Relaxed structures from a DFT study of Fe on B's site at the As core of the 30° Shockley partial in BAs (F-43m)

They can include metastable forms and reference structures, such as a clean host or a free molecule. Learned potentials proposed many of the starting structures, and made any amorphous part.

The defect in the dipole's cell (As288B287Fe, net moment 3 μB), relaxed in r2SCAN:
576
Lattice="18.0959 -16.6167 0.8433 17.1672 16.6167 -0.6945 0 0 13.5337" pbc="T T T"
As 10.574 7.983 -0.267
B 24.258 8.636 -0.211
B 12.543 8.657 -0.167
Fe 8.45 2.991 -0.078
As 14.531 5.177 -0.109
As 20.4 5.178 -0.091
B 16.486 5.866 -0.088
B 22.338 5.875 -0.137
As 16.466 7.937 -0.103
As 22.319 7.936 -0.146
B 18.421 8.623 -0.099
As 12.554 10.733 -0.148
As 18.424 10.693 -0.077
B 14.528 11.406 -0.085
B 20.375 11.377 -0.096
As 18.514 2.413 -0.015
B 14.593 3.104 -0.048
B 20.447 3.11 -0.044
As 20.396 13.446 -0.041
As 14.573 13.478 -0.018
B 16.547 14.169 0.006
As 16.668 -0.353 0.095
B 12.807 0.326 0.092
B 18.597 0.342 0.071
B 22.655 -2.404 0.223
As 10.915 -0.404 0.173
B 10.945 -2.483 0.265
As 24.708 -5.843 0.376
B 9.051 -5.302 0.404
As 9.052 -3.281 0.401
As 26.687 -3.013 0.42
As 7.09 -5.938 0.499
B 26.682 -5.125 0.469
B 5.169 -2.491 0.614
As 5.211 -0.399 0.747
B 28.708 -2.371 0.773
B 3.333 0.347 0.824
As 34.771 -0.354 0.968
B 32.855 0.354 1.016
As 3.52 2.432 1.003
B 5.522 3.107 1.048
As 5.593 5.192 1.133
As 28.853 -0.293 1.154
B 29.112 3.186 1.294
As 29.138 5.234 1.322
B 7.575 5.889 1.308
B 25.252 5.912 1.444
B 9.568 8.671 1.389
As 27.18 2.523 1.486
As 11.571 5.167 1.501
As 23.322 5.194 1.542
As 13.521 7.949 1.542
As 25.24 7.959 1.451
As 9.83 2.252 1.647
As 21.437 2.422 1.648
B 11.697 3.082 1.631
B 23.361 3.128 1.584
As 17.474 5.175 1.614
B 13.534 5.867 1.563
B 19.42 5.865 1.601
As 19.397 7.932 1.588
B 15.486 8.632 1.585
B 21.344 8.619 1.558
As 15.496 10.707 1.608
As 21.342 10.681 1.576
B 17.458 11.393 1.625
B 21.534 0.351 1.73
As 15.588 2.411 1.674
B 17.528 3.104 1.666
As 17.496 13.467 1.686
B 19.454 14.159 1.677
B 17.743 -13.473 1.84
As 8.106 -0.558 1.754
As 13.758 -0.367 1.817
As 19.603 -0.348 1.764
As 25.397 -0.292 1.753
B 15.686 0.34 1.78
As 15.787 -14.172 1.851
As 17.794 -11.401 1.902
B 19.757 -10.712 1.916
As 19.778 -8.636 1.945
B 15.865 -7.945 1.945
As 15.852 -5.878 1.936
B 17.797 -5.184 1.923
As 17.754 -3.114 1.877
B 13.843 -2.437 1.895
B 19.698 -2.419 1.872
B 9.962 0.237 1.889
B 13.913 -10.698 1.956
As 13.92 -8.637 1.977
B 21.742 -7.947 1.986
As 21.737 -5.868 1.971
B 11.948 -5.216 1.996
B 23.698 -5.166 2.034
As 11.919 -3.152 1.962
As 23.666 -3.088 1.965
B 25.62 -2.355 2.021
As 25.689 -8.635 2.14
B 10.023 -7.981 2.079
As 10.016 -5.932 2.088
B 8.071 -2.568 2.084
As 27.679 -5.846 2.207
B 6.12 -5.259 2.216
B 27.166 0.572 2.173
As 6.132 -3.209 2.253
B 29.666 -5.188 2.376
As 29.706 -3.109 2.45
B 6.347 0.312 2.4
B 31.71 -2.438 2.525
As 2.377 -0.363 2.499
B 0.46 0.35 2.548
As 31.902 -0.353 2.693
As 6.563 2.38 2.735
B 30.026 0.351 2.774
As 30.078 2.454 2.926
As 8.589 5.133 3.037
B 28.167 5.923 3.035
B 8.602 3.014 3.102
B 26.207 3.287 3.138
As 26.207 5.29 3.132
As 10.556 7.954 3.116
B 10.561 5.854 3.151
B 22.345 5.873 3.246
As 22.322 7.935 3.237
B 12.53 8.64 3.217
B 24.267 8.624 3.173
As 12.544 10.725 3.239
As 12.678 2.398 3.349
As 24.326 2.459 3.279
B 20.455 3.108 3.339
As 14.534 5.176 3.278
As 20.405 5.177 3.292
B 16.488 5.867 3.296
As 16.468 7.939 3.28
B 18.423 8.626 3.284
As 18.429 10.698 3.305
B 14.52 11.401 3.302
B 20.384 11.384 3.286
As 20.417 13.457 3.337
B 24.361 0.37 3.392
As 18.522 2.414 3.369
B 14.611 3.102 3.357
As 14.563 13.476 3.372
B 16.537 14.167 3.395
As 18.69 -14.176 3.521
B 20.662 -13.477 3.544
As 16.687 -0.353 3.476
As 22.477 -0.335 3.461
B 12.763 0.322 3.505
B 18.619 0.343 3.451
B 14.844 -13.463 3.571
As 14.878 -11.396 3.627
As 20.73 -11.404 3.608
B 16.828 -10.706 3.605
As 16.841 -8.635 3.631
B 18.795 -7.945 3.633
As 18.784 -5.874 3.623
B 14.871 -5.192 3.629
B 20.738 -5.183 3.644
As 14.832 -3.124 3.588
As 20.695 -3.111 3.589
B 16.766 -2.424 3.558
B 22.641 -2.404 3.611
As 10.844 -0.443 3.605
B 22.711 -10.724 3.663
As 11.004 -8.651 3.746
As 22.732 -8.637 3.692
B 12.945 -7.953 3.681
As 12.933 -5.893 3.676
B 10.943 -2.49 3.673
B 24.702 -7.936 3.797
As 24.71 -5.844 3.762
B 9.028 -5.241 3.795
As 9.018 -3.175 3.796
As 26.702 -3.027 3.798
As 7.09 -5.937 3.885
B 26.688 -5.132 3.851
B 5.207 -2.48 3.987
B 27.228 0.567 3.997
B 28.735 -2.389 4.135
As 5.343 -0.391 4.094
B 3.413 0.341 4.175
As 34.745 -0.356 4.377
As 28.985 -0.317 4.414
B 32.824 0.352 4.429
As 3.558 2.428 4.368
B 5.562 3.105 4.429
As 5.601 5.187 4.519
B 29.13 3.194 4.643
As 27.211 2.515 4.716
As 29.143 5.239 4.695
B 7.588 5.849 4.685
B 9.566 8.664 4.772
As 9.633 2.347 4.917
As 11.563 5.164 4.884
As 23.32 5.195 4.934
B 13.531 5.862 4.946
B 25.251 5.914 4.856
As 13.518 7.942 4.924
As 25.24 7.96 4.855
B 21.343 8.618 4.941
As 25.525 -0.277 5.012
As 21.433 2.422 5.041
B 11.608 3.08 4.967
B 23.356 3.13 4.975
As 17.476 5.175 4.997
B 19.421 5.865 4.984
As 19.397 7.932 4.971
B 15.484 8.628 4.967
As 15.496 10.703 4.99
As 21.339 10.679 4.961
B 17.46 11.391 5.007
B 21.515 0.351 5.14
As 15.601 2.412 5.062
B 17.537 3.105 5.053
As 17.502 13.465 5.064
B 19.462 14.16 5.053
As 15.778 -14.173 5.243
B 17.737 -13.472 5.229
As 13.78 -0.366 5.187
As 19.592 -0.348 5.168
B 15.7 0.339 5.154
As 17.793 -11.4 5.287
B 13.916 -10.695 5.336
B 19.757 -10.709 5.301
As 19.778 -8.634 5.328
B 15.865 -7.943 5.329
As 15.851 -5.877 5.321
B 17.796 -5.184 5.308
As 11.928 -3.163 5.347
As 17.753 -3.114 5.263
As 23.679 -3.076 5.343
B 13.849 -2.438 5.277
B 19.695 -2.42 5.259
B 9.807 0.29 5.267
As 13.921 -8.635 5.36
B 21.744 -7.945 5.369
As 21.741 -5.864 5.354
B 11.953 -5.223 5.38
B 23.705 -5.159 5.416
B 25.645 -2.342 5.384
As 25.696 -8.661 5.514
B 10.024 -7.983 5.453
As 10.019 -5.936 5.454
As 27.674 -5.85 5.592
B 6.114 -5.262 5.602
As 6.116 -3.213 5.65
B 8.045 -2.566 5.553
B 29.658 -5.186 5.765
As 29.692 -3.101 5.845
B 6.235 0.333 5.847
B 31.689 -2.433 5.916
As 8.037 -0.562 5.92
As 2.411 -0.362 5.856
B 0.493 0.35 5.909
As 31.802 -0.341 6.107
As 6.527 2.397 6.147
B 29.853 0.384 6.196
As 30.026 2.466 6.315
As 8.574 5.141 6.437
B 28.173 5.91 6.417
B 8.565 3.035 6.495
B 26.269 3.117 6.51
As 26.242 5.2 6.509
B 10.554 5.853 6.536
As 10.554 7.951 6.499
B 22.339 5.875 6.631
As 22.319 7.936 6.62
B 12.529 8.636 6.599
B 24.259 8.635 6.556
As 12.545 10.72 6.619
B 24.512 0.383 6.74
As 12.635 2.402 6.703
As 24.349 2.442 6.654
B 14.586 3.106 6.723
B 20.451 3.11 6.726
As 14.531 5.178 6.659
As 20.401 5.178 6.677
B 16.487 5.866 6.679
As 16.466 7.938 6.664
B 18.421 8.624 6.668
As 18.425 10.695 6.689
B 14.522 11.398 6.681
B 20.377 11.38 6.67
As 14.569 13.473 6.747
As 20.4 13.451 6.723
As 22.559 -0.334 6.821
B 18.599 0.342 6.841
As 18.519 2.413 6.756
B 16.543 14.166 6.771
As 18.706 -14.176 6.895
B 20.682 -13.479 6.913
B 16.762 -2.425 6.944
As 10.91 -0.39 6.939
As 16.671 -0.354 6.865
B 12.804 0.331 6.86
B 14.817 -13.47 6.956
As 14.869 -11.399 7.01
As 20.735 -11.405 6.987
B 16.822 -10.707 6.988
B 22.713 -10.726 7.047
As 16.84 -8.636 7.014
B 18.794 -7.944 7.016
As 18.786 -5.872 7.006
B 14.867 -5.192 7.015
B 20.741 -5.18 7.025
As 14.827 -3.123 6.974
As 20.702 -3.106 6.97
B 10.942 -2.476 7.036
B 22.654 -2.402 6.99
As 10.998 -8.651 7.13
As 22.733 -8.64 7.074
B 12.943 -7.957 7.067
As 12.929 -5.896 7.063
As 24.709 -5.849 7.141
B 24.706 -7.95 7.171
B 9.052 -5.304 7.172
B 26.682 -5.127 7.235
As 9.053 -3.284 7.171
As 26.687 -3.015 7.187
As 7.091 -5.94 7.265
B 5.174 -2.477 7.372
B 28.707 -2.373 7.54
As 5.222 -0.374 7.502
B 3.337 0.35 7.587
As 34.767 -0.356 7.731
B 32.852 0.353 7.779
As 3.533 2.435 7.76
B 5.543 3.112 7.83
As 28.852 -0.294 7.92
As 5.591 5.192 7.913
B 29.112 3.186 8.061
As 29.138 5.234 8.089
B 7.577 5.86 8.077
B 25.253 5.912 8.211
As 25.24 7.959 8.218
B 9.566 8.665 8.154
As 9.647 2.366 8.286
As 27.18 2.523 8.253
B 11.61 3.094 8.35
As 11.566 5.173 8.267
As 23.323 5.194 8.309
B 13.532 5.867 8.329
As 13.518 7.946 8.308
B 21.344 8.619 8.324
As 21.341 10.68 8.342
As 15.583 2.412 8.438
As 21.439 2.422 8.416
B 17.526 3.105 8.432
B 23.363 3.128 8.351
As 17.474 5.175 8.38
B 19.42 5.865 8.368
As 19.397 7.931 8.355
B 15.484 8.63 8.351
As 15.493 10.705 8.374
B 17.456 11.391 8.391
B 19.451 14.157 8.44
As 8.089 -0.566 8.521
As 19.605 -0.349 8.532
As 25.398 -0.292 8.519
B 15.683 0.342 8.547
B 21.535 0.351 8.498
As 17.494 13.465 8.451
As 15.781 -14.172 8.612
B 17.734 -13.472 8.597
As 17.756 -3.114 8.644
B 19.699 -2.42 8.639
As 13.753 -0.361 8.584
B 9.901 0.312 8.596
As 17.792 -11.401 8.665
B 13.913 -10.699 8.723
B 19.755 -10.708 8.679
As 13.92 -8.639 8.744
As 19.776 -8.634 8.709
B 15.865 -7.945 8.712
B 21.74 -7.946 8.75
As 15.853 -5.878 8.704
As 21.736 -5.867 8.736
B 17.798 -5.184 8.69
As 11.916 -3.145 8.728
As 23.665 -3.086 8.728
B 13.841 -2.434 8.663
B 10.023 -7.981 8.847
B 11.947 -5.214 8.764
B 23.697 -5.163 8.795
B 25.619 -2.354 8.787
As 25.692 -8.653 8.899
As 10.016 -5.932 8.857
B 8.067 -2.572 8.852
B 27.167 0.572 8.94
As 27.677 -5.851 8.972
B 6.118 -5.26 8.979
As 6.127 -3.21 9.014
B 29.664 -5.191 9.142
As 29.705 -3.111 9.215
B 6.334 0.31 9.175
B 31.709 -2.439 9.291
As 2.37 -0.365 9.258
B 0.455 0.349 9.307
As 31.902 -0.354 9.459
B 30.026 0.351 9.54
As 6.53 2.382 9.521
As 30.078 2.454 9.692
As 8.573 5.155 9.82
B 28.168 5.923 9.803
B 8.556 3.044 9.874
B 26.208 3.287 9.906
As 26.207 5.291 9.899
B 10.555 5.858 9.919
As 10.554 7.958 9.883
B 24.267 8.626 9.939
As 24.327 2.459 10.046
As 14.53 5.178 10.042
B 22.345 5.874 10.013
As 16.466 7.937 10.046
As 22.322 7.935 10.003
B 12.529 8.641 9.985
As 12.543 10.726 10.006
As 12.632 2.404 10.085
As 18.521 2.414 10.134
B 14.584 3.105 10.106
B 20.455 3.108 10.105
As 20.405 5.177 10.059
B 16.486 5.866 10.062
B 18.421 8.624 10.05
As 18.426 10.694 10.071
B 14.52 11.401 10.069
B 20.379 11.379 10.052
As 20.408 13.448 10.102
As 14.563 13.477 10.139
As 16.686 -0.352 10.241
As 22.478 -0.335 10.228
B 18.618 0.343 10.217
B 24.362 0.37 10.159
B 16.537 14.167 10.161
As 18.676 -14.175 10.272
B 14.844 -13.464 10.336
B 20.636 -13.474 10.285
B 16.766 -2.423 10.324
As 10.813 -0.393 10.339
B 12.744 0.334 10.264
As 14.878 -11.396 10.393
As 20.722 -11.401 10.37
B 16.827 -10.706 10.371
B 22.701 -10.717 10.433
As 16.841 -8.636 10.397
B 12.945 -7.952 10.448
B 18.795 -7.945 10.399
As 12.933 -5.892 10.442
As 18.784 -5.874 10.39
B 14.871 -5.191 10.396
B 20.738 -5.183 10.409
As 14.831 -3.123 10.353
As 20.695 -3.111 10.356
B 10.927 -2.463 10.422
B 22.641 -2.404 10.377
As 11.004 -8.651 10.513
As 22.728 -8.632 10.456
B 24.697 -7.926 10.545
As 24.707 -5.838 10.517
B 9.027 -5.238 10.562
B 26.688 -5.13 10.614
As 9.012 -3.169 10.565
As 26.702 -3.026 10.563
As 7.089 -5.934 10.65
B 5.193 -2.498 10.746
As 5.311 -0.423 10.846
B 27.229 0.567 10.764
B 28.736 -2.388 10.901
B 3.393 0.337 10.933
As 34.744 -0.355 11.142
As 3.497 2.43 11.101
As 28.986 -0.316 11.181
B 32.824 0.352 11.195
B 5.458 3.105 11.158
As 5.587 5.193 11.286
B 29.132 3.194 11.411
B 7.568 5.916 11.437
As 27.213 2.515 11.484
As 29.144 5.238 11.462
B 9.566 8.675 11.537
As 9.658 2.35 11.636
B 25.25 5.915 11.623
As 25.239 7.961 11.621
B 11.61 3.091 11.738
B 23.356 3.13 11.742
As 11.564 5.177 11.651
As 23.32 5.196 11.701
B 13.532 5.867 11.712
B 19.42 5.864 11.75
As 13.52 7.948 11.692
As 19.396 7.931 11.738
B 15.486 8.629 11.733
B 21.342 8.618 11.707
As 21.337 10.678 11.728
As 25.525 -0.277 11.779
As 15.588 2.412 11.817
As 21.433 2.422 11.807
B 17.529 3.105 11.813
As 17.474 5.175 11.762
As 15.497 10.705 11.757
B 17.46 11.391 11.774
As 17.501 13.465 11.832
B 19.461 14.158 11.82
As 13.771 -0.363 11.946
As 19.592 -0.349 11.934
B 15.693 0.34 11.914
B 21.515 0.35 11.906
As 15.778 -14.173 12.008
B 17.737 -13.473 11.992
As 17.753 -3.114 12.029
B 13.845 -2.435 12.038
B 19.695 -2.42 12.025
B 9.798 0.3 12.046
As 17.791 -11.401 12.053
B 13.917 -10.695 12.103
B 19.753 -10.709 12.067
As 13.922 -8.635 12.127
As 19.777 -8.633 12.095
B 15.866 -7.944 12.095
B 21.742 -7.942 12.135
As 15.852 -5.877 12.088
As 21.74 -5.863 12.12
B 11.949 -5.216 12.139
B 17.797 -5.184 12.074
As 11.921 -3.15 12.1
As 23.68 -3.076 12.109
B 10.023 -7.982 12.219
As 10.018 -5.934 12.219
B 23.705 -5.159 12.179
B 25.645 -2.342 12.151
As 25.681 -8.621 12.263
B 8.04 -2.554 12.322
As 27.675 -5.842 12.358
B 6.112 -5.261 12.369
As 6.112 -3.213 12.416
B 29.66 -5.181 12.531
As 29.694 -3.097 12.611
As 2.407 -0.364 12.623
B 6.161 0.276 12.595
B 31.691 -2.431 12.683
As 8.015 -0.544 12.691
B 0.491 0.349 12.677
As 6.33 2.316 12.81
As 31.804 -0.34 12.874
B 29.855 0.385 12.963
As 30.029 2.466 13.083
As 8.588 5.29 13.156
B 28.174 5.91 13.184
B 26.269 3.117 13.277
As 26.242 5.2 13.275
B 10.574 5.902 13.3
As 24.349 2.442 13.421
B 24.512 0.382 13.506
As 12.65 2.399 13.474
As 22.559 -0.335 13.588
As 18.701 -14.176 13.664
B 14.821 -13.47 13.725
B 20.672 -13.48 13.679
As 14.825 -3.123 13.737
As 20.702 -3.106 13.737
B 16.76 -2.424 13.708
As 14.87 -11.399 13.778
As 20.73 -11.405 13.754
B 16.823 -10.709 13.756
B 22.704 -10.721 13.812
As 16.84 -8.637 13.782
As 22.73 -8.636 13.841
B 12.942 -7.955 13.831
B 18.795 -7.945 13.784
As 12.927 -5.893 13.825
As 18.786 -5.872 13.773
B 14.866 -5.192 13.78
B 20.742 -5.18 13.793
As 10.998 -8.651 13.896
B 24.702 -7.939 13.938
